Within PET-MAD-S 1.6 (machine-learned potential), Na3LiGa4S8 (space group P-4) (remark: doubtful: the cell and its end members may not have kept one structure) is found to have an energy of mixing from NaGaS2 and LiGaS2 in the I-42d structure of 16.32 meV/atom.
NaLi3Ga4S8 (space group P-4) was studied in PET-MAD-S 1.6 (machine-learned potential) (remark: doubtful: the cell and its end members may not have kept one structure), where its energy of mixing from NaGaS2 and LiGaS2 in the I-42d structure equals 17.33 meV/atom.